Q: What does r²SCAN give for orthorhombic La5IrSi2 (lanthanum iridium silicide) [No. 62]?
A: The volume per atom is 29 Å3/atom.

Task: estimate the r2SCAN+rVV10 shifted to the HSE06 gap result for monoclinic HgHI [No. 5].
Answer: energy at which direct absorption first reaches 1 per micrometre 2.81 eV, calculated offset of the absorption onset above the band gap 0.07 eV, energy at which direct absorption first reaches 10 per micrometre 3.06 eV, direct absorption coefficient at 589 nm 0.00 per μm and ideal solar cell efficiency η (thickness L = 0.5 μm, direct absorption) 6.8 %

Task: estimate the r²SCAN result for Nb4SnB3 [P63/mmc].
Answer: average Bader charge of Nb 1.27 e, average Bader charge of Sn -0.60 e and average Bader charge of B -1.50 e

Task: estimate the r2SCAN shifted to the HSE06 gap result for monoclinic GaTaO4 (gallium tantalum oxide) [No. 12].
Answer: refractive index for 589 nm light polarised parallel to the b-axis 1.95, refractive index along the a axis at 589 nm 1.99 and RI (λ = 589 nm, ⊥ ab plane) 2.00

Task: estimate the r²SCAN result for tetragonal LaPd4In6 intermetallic [No. 121].
Answer: electronic density of states at the Fermi level N(EF) 0.33 per eV per atom

Q: What does r²SCAN give for strontianite (SrCO3) [Pnma]?
A: The energy separation between the two highest valence bands is 0.00 eV.

Task: estimate the r2SCAN+U result for pyrochlore Mn2Sc2O7.
Answer: average Bader charge of Mn 2.04 e, average Bader charge of Sc 2.15 e and average Bader charge of O -1.20 e

Q: What does r²SCAN give for the 99Ru Mössbauer spectrum of NiRu2Pt8 [C2/m]?
A: The Ru isomer shift δ (vs. Ru metal) is -0.30 mm/s, the e²qQ for Ru is -0.03 mm/s, the ruthenium electric field gradient (Vzz) is -0.32 ×10²¹ V/m² and the Ru-site field-gradient asymmetry parameter is 0.63.

Q: What does r²SCAN give for tetragonal Zr4IrAg intermetallic [No. 123]?
A: The ρλ along the worst axis is 39.0 ×10⁻¹⁶ Ω m².

Q: What does r2SCAN+rVV10 give for monoclinic La4AsPSe2 [No. 10]?
A: The elastic constant C11 is 131 GPa, the elastic constant C12 is 40.0 GPa, the elastic constant C13 is 57.0 GPa, the elastic constant C22 is 130 GPa, the elastic constant C23 is 56.4 GPa and the elastic constant C33 is 109 GPa.

Task: estimate the r²SCAN result for AgAlSnS4 [I-4].
Answer: number of 4d electrons per silver atom in filled states 9.8, centre of gravity of the occupied Ag 4d states with respect to the top of the valence band -2.42 eV, number of 3p electrons per aluminum atom in filled states 1.6, number of 5s electrons per tin atom in filled states 1.2, centre of gravity of the occupied Sn 5s states with respect to the top of the valence band -8.20 eV and number of 5p electrons per tin atom in filled states 1.9

Q: What does r2SCAN+rVV10 give for CsHgNpS3 [Cmcm]?
A: The net magnetic moment μ is 0.7 Bohr magnetons per atom.

Q: What does r2SCAN+U give for orthorhombic Mg14ZnNiO16 (magnesium zinc nickel oxide) [No. 47]?
A: The ΔEf is -2.8 eV atom⁻¹.

Task: estimate the r2SCAN+rVV10 result for 3R-Ta2CS2 [R-3m].
Answer: tantalum electric field gradient (Vzz) -7.99 ×10²¹ V/m², Ta-site field-gradient asymmetry parameter 0.00, unsigned quadrupole coupling constant (QCC) of Ta 612 MHz, highest-frequency Ta NQR line 131 MHz, carbon electric field gradient (Vzz) 0.07 ×10²¹ V/m² and C-site field-gradient asymmetry parameter 0.05

Task: estimate the r2SCAN+rVV10 result for tetragonal ZrSnBi intermetallic [No. 129].
Answer: CIELAB lightness L* 76, CIELAB a* -1, yellowness (b*) -2 and CIELAB chroma 2

Task: estimate the r²SCAN result for rhombohedral MnAlCr2Se6 (manganese aluminum chromium selenide) [No. 146].
Answer: elastic constant C11 124 GPa, elastic constant C12 59.9 GPa, elastic constant C13 55.4 GPa, elastic constant C33 121 GPa, elastic constant C44 31.3 GPa and elastic constant C14 -5.4 GPa

Task: estimate the r2SCAN+rVV10 result for monoclinic Al2Te3 (aluminum telluride) [No. 9].
Answer: elastic constant C11 49.0 GPa, elastic constant C12 18.1 GPa, elastic constant C13 12.0 GPa, elastic constant C22 53.6 GPa, elastic constant C23 14.1 GPa and elastic constant C33 79.5 GPa

Task: estimate the r²SCAN result for monoclinic Sc2Au2GeSi [No. 6].
Answer: formation energy relative to the convex hull 38 meV/atom, cohesive energy of the solid 4.67 eV atom⁻¹, ρ_calc 8.17 g cm⁻³ and SOC-corrected formation energy -0.793 eV atom⁻¹

Q: What does r²SCAN give for triclinic Nb2O5 (niobium oxide) [No. 2]?
A: The shortest Nb–O bond length is 1.78 angstrom.

Q: What does r²SCAN give for hexagonal Ca3Ag5F12 (calcium silver fluoride) [No. 189]?
A: The volume per atom is 14 Å3/atom.

Task: estimate the r²SCAN result for orthorhombic Sc3RhGa2AlGe2 [No. 38].
Answer: number of 4p electrons per germanium atom in filled states 3.2 and normalized first moment of the occupied Ge 4p projected density of states about EF -3.54 eV

Task: estimate the r²SCAN result for trigonal NaCuAlF6 (sodium copper aluminum fluoride) [No. 163].
Answer: m* of holes parallel to the (001) plane 21 mₑ

Task: estimate the r²SCAN result for tetragonal ZrTi4Co5 intermetallic [No. 123].
Answer: elastic constant C11 253 GPa, elastic constant C12 99.5 GPa, elastic constant C13 102 GPa, elastic constant C33 263 GPa, elastic constant C44 80.0 GPa and elastic constant C66 84.0 GPa

Task: estimate the r²SCAN result for hexagonal Ta4AuC2P [No. 187].
Answer: compression modulus 241 GPa

Q: What does r²SCAN give for hexagonal AgRhSe2 (silver rhodium selenide) [No. 194]?
A: The average Bader charge of Ag is 0.24 e, the average Bader charge of Rh is 0.38 e and the average Bader charge of Se is -0.31 e.

Task: estimate the r2SCAN+rVV10 result for orthorhombic Rb2NaScBi2 intermetallic [No. 72].
Answer: volume per atom 38 Å3/atom

Task: estimate the r²SCAN result for tetragonal Y2ScZnC (yttrium scandium zinc carbide) [No. 123].
Answer: number of 2p electrons per carbon atom in filled states 3.5 and normalized first moment of the occupied C 2p projected density of states about EF -1.98 eV

Q: What does r²SCAN give for orthorhombic Mg2Au3 intermetallic [No. 43]?
A: The magnesium electric field gradient (Vzz) is -0.56 ×10²¹ V/m², the Mg-site field-gradient asymmetry parameter is 0.56, the unsigned quadrupole coupling constant (QCC) of Mg is 2.70 MHz and the highest-frequency Mg NQR line is 0.768 MHz.

Task: estimate the r²SCAN result for monoclinic Rb2KScF6.
Answer: K/G 2.76, longitudinal acoustic velocity 4.12 km/s, transverse speed of sound 2.04 km/s, vm 2.29 km/s, T_Debye 259 K and theoretical minimum κL 0.66 W/(m K)

Task: estimate the r²SCAN result for hexagonal MnRh6SiAs3 [No. 187].
Answer: ⟨V_Bader⟩(Mn) 12.9 Å³, ⟨V_Bader⟩(Rh) 15.6 Å³, ⟨V_Bader⟩(Si) 9.6 Å³ and ⟨V_Bader⟩(As) 15.2 Å³

Task: estimate the r2SCAN+rVV10 result for triclinic C36H16N4O2 [No. 2].
Answer: compression modulus 15 GPa

Q: What does r2SCAN+U give for CuCd2(PO4)2 [P-1]?
A: The phosphorus electric field gradient (Vzz) is -1.53 ×10²¹ V/m² and the P-site field-gradient asymmetry parameter is 0.58.